Calculated properties

| formula | case | functional | remark | energy relative to 2 perovskite CaSnO3 + 1 rock-salt CaO [meV per formula unit] |
|---|---|---|---|---|
| RP-structured Ca₃Sn₂O₇ | stress-free | HSE06 on r²SCAN+rVV10 geometries | not checked against measurements | 50.0 |